## ZnSnSSe (R3m, no. 160), two-dimensional (2D) nanosheet, 3 layers
DFT (LDA) results
remark: doubtful
average electron effective mass: 0.44 mₑ

## PbGeI4 (C2/m), sheet, 3 layers
DFT (LDA) results
average electron effective mass: 0.23 mₑ

## AuCs5P2 (R-3m, no. 166)
mBJ results
average electron effective mass: 0.48 mₑ

## BrCl (bromine monochloride) (Cmcm, no. 63)
TASK results
average electron effective mass: 1.82 mₑ

## Sc2AsPS8 (P1, no. 1)
rev-vdW-DF2 results
average electron effective mass: 0.82 mₑ

## Sc2Mg3SiO8 (Cm, no. 8)
SCAN+rVV10 results
average electron effective mass: 0.50 mₑ

## MnPd2O6 (P-31m)
hybrid DFT (HSE06) results
average electron effective mass: 0.74 mₑ

## ZnCdSi2As4 (I-4, no. 82)
LDA+U results
average electron effective mass: 0.08 mₑ